Crystal & Symmetry & System & Theory & Remark & Result \\
\hline
NbSiC2 & P3m1 & Ga substituting for Si (site 1 of 3), 1 in 9 & DFT (PBE) & - & average DOS within approximately ±0.4 eV of the Fermi level 0.360 states/eV per atom \\
Nb2CN & #187 & (11-20) face, film thickness 8.9 Å & optB88-vdW & - & average DOS within approximately ±0.2 eV of the Fermi level 0.647 states/eV per atom \\
Al2ScYN4 & #10 & - & hybrid DFT (HSE06) & - & calculated widest band gap in the vicinity of the Fermi level 1.784 eV; calculated gap between the highest occupied and lowest unoccupied levels 1.784 eV \\
ordered Hf0.25Zr0.75O2 & #111 & - & vdW-DF & - & average volume per atom 11.9 Å³/atom \\
diamond-cubic germanium & #227 & (001) face, hydrogen-terminated film, 21.3 Å thick & rSCAN & - & electron affinity (EA) 3.76 eV \\
TaHfSi2 & #123 & neutral missing Hf atom (V_Hf), 32-atom simulation cell, with respect to the elemental phases & MACE-MPA-0 (machine-learned potential) & - & formation energy 2.35 eV \\
MgO & - & (110) film, about 12 Å thick, with Cu for the outermost Mg & DFT (PBEsol) & - & total magnetic moment per atom 0.09 μ_B/atom \\
Bi3SbSe3Te3 & #8 & - & DFT (LDA) & doubtful: it includes the strain energy of another functional's geometry & energy relative to the composition-weighted average of Sb4Se3Te3 and Bi4Se3Te3 in their C2/m forms -1.119 meV per atom \\
ordered W0.5Mo0.5B2 & #160 & C substituting for B (C_B) (site 3 of 4), x_C = 6.25% & DFT (PBE) & - & average DOS within approximately ±0.4 eV of the Fermi level 0.302 states/eV per atom \\
Sn2GeSi3N8 & #6 & neutral Ge antisite on the Sn site (Ge_Sn) (site 1 of 2), 28-atom host supercell & DFT (PBEsol) & - & calculated widest band gap in the vicinity of the Fermi level 2.046 eV; calculated gap between the highest occupied and lowest unoccupied levels 2.046 eV \\
SrLi2GeS4 & #121 & Cl substituting for S (Cl_S), +0.8% equibiaxial strain parallel to (001), Cl doping level 25% & DFT (PBE) & - & net spin magnetic moment per cell 0.982 Bohr magnetons; largest atomic spin magnetic moment 0.249 Bohr magnetons \\
In2Zr2CN3 & #123 & - & WC & doubtful: it includes the strain energy of another functional's geometry & energy relative to the composition-weighted average of In4CN3 and Zr4CN3 in their Pm-3m forms 102.1 meV per atom \\